First-principles data

AlGe2TaO6 [Fm-3m, cubic] | PBEsol | heat of formation: -2.01 eV atom⁻¹
Al3GaEu [I-4m2, tetragonal] | SevenNet-l3i5 (machine-learned potential) | heat of formation: -0.34 eV atom⁻¹
Sn4In2CuAu [P-3m1, trigonal] | r2SCAN | heat of formation: 0.00 eV atom⁻¹
15R-ZnS | LDA | heat of formation: -0.94 eV atom⁻¹ [expt.: ZnS (zinc blende, F-43m): formation enthalpy -203 kJ/mol (298 K)]
Ni3Pt3Fe2 [Pmmm, orthorhombic] | PET-OMat-S (machine-learned potential) | heat of formation: -0.19 eV atom⁻¹
Ni3Pt2Mn [P4/mmm] | PET-OMat-S (machine-learned potential) | heat of formation: -0.09 eV atom⁻¹
In2Zn2CdO6 [R3m, rhombohedral] | SevenNet-l3i5 (machine-learned potential) | heat of formation: -1.36 eV atom⁻¹
Ni15Ho2Ge2 [R-3m, rhombohedral] | PBE | heat of formation: -0.24 eV atom⁻¹
ordered Mg0.75Cd0.25F2 [C2/m, monoclinic] | WC | heat of formation: -3.26 eV atom⁻¹
Hf4Cd3SnO12 [Im-3, cubic] | PBEsol | heat of formation: -2.61 eV atom⁻¹
CaSnZn2O4 [C2/m] | SevenNet-l3i5 (machine-learned potential) | heat of formation: -1.53 eV atom⁻¹
ordered GaTe0.75Se0.25 [P3m1, trigonal] | vdW-DF-cx (remark: doubtful: it includes the strain energy of another functional's geometry) | heat of formation: -0.37 eV atom⁻¹